| crystal | space group | method | result |
|---|---|---|---|
| CuTiO3 | P-1 | r²SCAN+U | volume per atom 10.6 A^3/atom |
| Li7Sr8Mg3Ga8Al14N31 | P1, #1 | DFT-r2SCAN | formation energy ΔE_cp relative to the most competing phases 34 meV atom⁻¹; cohesive energy 4.64 eV atom⁻¹ |